Calculated properties

- CaYPt4Sn2 (11-20) surface (P-6m2, No. 187), slab thickness = 9.0 Å: rev-vdW-DF2 (remark: doubtful) density of states within about 0.2 eV of the Fermi energy 0.477 states/eV per atom
- IrZnGa4 (I4/mcm, No. 140), neutral vacancy on the Ir sublattice (V(Ir)), simulation box of 24 atoms: r²SCAN mean outward relaxation of the nearest neighbours around the defect -0.040 angstrom, maximum host-atom displacement 0.178 angstrom